potassium hexachlorocadmate (K4CdCl6) in R-3c, biaxially strained by +3% in the (0001) plane
functional: r2SCAN
energy relative to the unstrained cell: 4.778 meV/atom
mean in-plane stress, positive in tension: 0.987 GPa